Computed values

MnWO4 (space group P2/c) (temperature: 300) was studied in r²SCAN+U (remark: without scattering by spins), where its lattice thermal conductivity in its best direction at 300 K by the Boltzmann equation in r2SCAN+U equals 7.68 W/(m K), its mean lattice thermal conductivity with one isotope of each element at 300 K by the Boltzmann equation in r2SCAN+U equals 5.45 W/(m K), its lattice thermal conductivity along a at 300 K by the Boltzmann equation in r2SCAN+U equals 5.04 W/(m K), its lattice thermal conductivity along b at 300 K by the Boltzmann equation in r2SCAN+U equals 3.60 W/(m K) and its lattice thermal conductivity along c at 300 K by the Boltzmann equation in r2SCAN+U equals 7.64 W/(m K).
AlVSe2O8 (space group P2_1/c, no. 14) (temperature: 300) was studied in r²SCAN+U+rVV10, where its lattice thermal conductivity in its best direction at 300 K by the Boltzmann equation in r2SCAN+U equals 3.94 W/(m K), its mean lattice thermal conductivity with one isotope of each element at 300 K by the Boltzmann equation in r2SCAN+U equals 3.06 W/(m K), its share of the heat-carrying phonons' scattering that is by four-phonon collisions at 300 K by the Boltzmann equation in r2SCAN+U equals 7.0 %, its free path beyond which half of the heat is carried at 300 K by the Boltzmann equation in r2SCAN+U equals 29.3 nm, its lattice thermal conductivity along a at 300 K by the Boltzmann equation in r2SCAN+U equals 2.25 W/(m K) and its lattice thermal conductivity along b at 300 K by the Boltzmann equation in r2SCAN+U equals 3.94 W/(m K).
Within r²SCAN+U, BaNi2F6 (space group Pnma, no. 62) (temperature: 300, grain: 20) (remark: without scattering by spins) is found to have a lattice thermal conductivity in its best direction at 300 K by the Boltzmann equation in r2SCAN+U of 3.23 W/(m K), a mean lattice thermal conductivity with one isotope of each element at 300 K by the Boltzmann equation in r2SCAN+U of 2.72 W/(m K), a lattice thermal conductivity along a at 300 K by the Boltzmann equation in r2SCAN+U of 2.23 W/(m K), a lattice thermal conductivity along b at 300 K by the Boltzmann equation in r2SCAN+U of 3.23 W/(m K) and a lattice thermal conductivity along c at 300 K by the Boltzmann equation in r2SCAN+U of 2.66 W/(m K).
Li3As (space group P6_3/mmc, no. 194) was studied in r²SCAN+U+rVV10, where its lattice thermal conductivity in its best direction at 300 K by the Boltzmann equation in r2SCAN+U equals 3.53 W/(m K).
Within r²SCAN+U+rVV10, CaTi(BO3)2 (space group R-3, no. 148) is found to have a lattice thermal conductivity in its best direction at 300 K by the Boltzmann equation in r2SCAN+U of 11.41 W/(m K).
Within r²SCAN+U, Cu2NiTeO6 (space group Ibca, no. 73) (temperature: 300) (remark: without scattering by spins) is found to have a lattice thermal conductivity in its best direction at 300 K by the Boltzmann equation in r2SCAN+U of 1.69 W/(m K), a mean lattice thermal conductivity with one isotope of each element at 300 K by the Boltzmann equation in r2SCAN+U of 1.66 W/(m K), a lattice thermal conductivity along a at 300 K by the Boltzmann equation in r2SCAN+U of 1.65 W/(m K), a lattice thermal conductivity along b at 300 K by the Boltzmann equation in r2SCAN+U of 1.63 W/(m K) and a lattice thermal conductivity along c at 300 K by the Boltzmann equation in r2SCAN+U of 1.69 W/(m K).
BaHo2NiO5 (space group Immm, no. 71) (temperature: 300) was studied in r²SCAN+U (remark: without scattering by spins), where its lattice thermal conductivity in its best direction at 300 K by the Boltzmann equation in r2SCAN+U equals 4.05 W/(m K), its mean lattice thermal conductivity with one isotope of each element at 300 K by the Boltzmann equation in r2SCAN+U equals 3.48 W/(m K), its lattice thermal conductivity along a at 300 K by the Boltzmann equation in r2SCAN+U equals 4.05 W/(m K), its lattice thermal conductivity along b at 300 K by the Boltzmann equation in r2SCAN+U equals 3.58 W/(m K) and its lattice thermal conductivity along c at 300 K by the Boltzmann equation in r2SCAN+U equals 2.78 W/(m K).
Within r²SCAN+U+rVV10, LiAlTiO4 (space group Imma, no. 74) is found to have a lattice thermal conductivity in its best direction at 300 K by the Boltzmann equation in r2SCAN+U of 13.90 W/(m K).
ilmenite NiTiO3 (space group R-3) (temperature: 300, grain: 1) was studied in r²SCAN+U (remark: without scattering by spins), where its lattice thermal conductivity in its best direction at 300 K by the Boltzmann equation in r2SCAN+U equals 12.58 W/(m K), its mean lattice thermal conductivity with one isotope of each element at 300 K by the Boltzmann equation in r2SCAN+U equals 12.31 W/(m K), its lattice thermal conductivity along a at 300 K by the Boltzmann equation in r2SCAN+U equals 11.99 W/(m K), its lattice thermal conductivity along b at 300 K by the Boltzmann equation in r2SCAN+U equals 11.99 W/(m K) and its lattice thermal conductivity along c at 300 K by the Boltzmann equation in r2SCAN+U equals 12.58 W/(m K).
CuHgMn2O6 (space group C2/m, no. 12) (temperature: 300) was studied in r²SCAN+U (remark: without scattering by spins), where its lattice thermal conductivity in its best direction at 300 K by the Boltzmann equation in r2SCAN+U equals 24.66 W/(m K), its mean lattice thermal conductivity with one isotope of each element at 300 K by the Boltzmann equation in r2SCAN+U equals 21.19 W/(m K), its lattice thermal conductivity along a at 300 K by the Boltzmann equation in r2SCAN+U equals 23.06 W/(m K), its lattice thermal conductivity along b at 300 K by the Boltzmann equation in r2SCAN+U equals 22.35 W/(m K) and its lattice thermal conductivity along c at 300 K by the Boltzmann equation in r2SCAN+U equals 18.18 W/(m K).
ZnCoFe4O8 (space group R3m, no. 160) (temperature: 300, grain: 50) was studied in r²SCAN+U (remark: without scattering by spins), where its lattice thermal conductivity in its best direction at 300 K by the Boltzmann equation in r2SCAN+U equals 16.33 W/(m K), its mean lattice thermal conductivity with one isotope of each element at 300 K by the Boltzmann equation in r2SCAN+U equals 16.34 W/(m K), its lattice thermal conductivity along a at 300 K by the Boltzmann equation in r2SCAN+U equals 16.33 W/(m K), its lattice thermal conductivity along b at 300 K by the Boltzmann equation in r2SCAN+U equals 16.33 W/(m K) and its lattice thermal conductivity along c at 300 K by the Boltzmann equation in r2SCAN+U equals 16.02 W/(m K).
SrCoRuO5 (space group P2_1/c, no. 14) (temperature: 300) was studied in r²SCAN+U (remark: without scattering by spins), where its lattice thermal conductivity in its best direction at 300 K by the Boltzmann equation in r2SCAN+U equals 6.45 W/(m K), its mean lattice thermal conductivity with one isotope of each element at 300 K by the Boltzmann equation in r2SCAN+U equals 4.63 W/(m K), its lattice thermal conductivity along a at 300 K by the Boltzmann equation in r2SCAN+U equals 6.39 W/(m K), its lattice thermal conductivity along b at 300 K by the Boltzmann equation in r2SCAN+U equals 2.11 W/(m K) and its lattice thermal conductivity along c at 300 K by the Boltzmann equation in r2SCAN+U equals 5.35 W/(m K).
Within r²SCAN+U, CuNiMnO4 (space group P4_322, no. 95) (temperature: 300, grain: 20) (remark: without scattering by spins) is found to have a lattice thermal conductivity in its best direction at 300 K by the Boltzmann equation in r2SCAN+U of 7.55 W/(m K), a mean lattice thermal conductivity with one isotope of each element at 300 K by the Boltzmann equation in r2SCAN+U of 5.64 W/(m K), a lattice thermal conductivity along a at 300 K by the Boltzmann equation in r2SCAN+U of 4.60 W/(m K), a lattice thermal conductivity along b at 300 K by the Boltzmann equation in r2SCAN+U of 4.60 W/(m K) and a lattice thermal conductivity along c at 300 K by the Boltzmann equation in r2SCAN+U of 7.55 W/(m K).
CaFe3O5 (space group Cmcm, no. 63) (temperature: 300) was studied in r²SCAN+U (remark: without scattering by spins), where its lattice thermal conductivity in its best direction at 300 K by the Boltzmann equation in r2SCAN+U equals 7.49 W/(m K), its mean lattice thermal conductivity with one isotope of each element at 300 K by the Boltzmann equation in r2SCAN+U equals 5.84 W/(m K), its lattice thermal conductivity along a at 300 K by the Boltzmann equation in r2SCAN+U equals 7.49 W/(m K), its lattice thermal conductivity along b at 300 K by the Boltzmann equation in r2SCAN+U equals 5.37 W/(m K) and its lattice thermal conductivity along c at 300 K by the Boltzmann equation in r2SCAN+U equals 4.61 W/(m K).
Within r²SCAN+U, Mg3WO6 (space group R-3, no. 148) (temperature: 300) is found to have a lattice thermal conductivity in its best direction at 300 K by the Boltzmann equation in r2SCAN+U of 3.78 W/(m K), a mean lattice thermal conductivity with one isotope of each element at 300 K by the Boltzmann equation in r2SCAN+U of 3.66 W/(m K), a share of the heat-carrying phonons' scattering that is by four-phonon collisions at 300 K by the Boltzmann equation in r2SCAN+U of 8.9 %, a free path beyond which half of the heat is carried at 300 K by the Boltzmann equation in r2SCAN+U of 28.8 nm, a lattice thermal conductivity along a at 300 K by the Boltzmann equation in r2SCAN+U of 3.78 W/(m K) and a lattice thermal conductivity along b at 300 K by the Boltzmann equation in r2SCAN+U of 3.78 W/(m K).
MgNi2F6 (space group P4_2/mnm, no. 136) (temperature: 300, grain: 20) was studied in r²SCAN+U (remark: without scattering by spins), where its lattice thermal conductivity in its best direction at 300 K by the Boltzmann equation in r2SCAN+U equals 17.60 W/(m K), its mean lattice thermal conductivity with one isotope of each element at 300 K by the Boltzmann equation in r2SCAN+U equals 14.49 W/(m K), its lattice thermal conductivity along a at 300 K by the Boltzmann equation in r2SCAN+U equals 12.61 W/(m K), its lattice thermal conductivity along b at 300 K by the Boltzmann equation in r2SCAN+U equals 12.61 W/(m K) and its lattice thermal conductivity along c at 300 K by the Boltzmann equation in r2SCAN+U equals 17.60 W/(m K).